First-principles data

## barium peroxide (BaO2) (Pnma), F atom occupying an O lattice site (site 2 of 2), 1/16 substitution
r²SCAN results
average distance from the dopant site to its nearest neighbor: 2.551 angstrom
ΔV/V (per-atom volumes): 7.844 %

## magnesium orthogermanate (Mg2GeO4) (P-3m1), P atom occupying an O lattice site (site 1 of 2), 1/16 substitution
PBE results
average distance from the dopant site to its nearest neighbor: 2.212 angstrom
ΔV/V (per-atom volumes): 5.758 %